Simulation summary

optPBE-vdW gives rock salt neptunium monoarsenide a net spin moment of 1.9 μB per atom.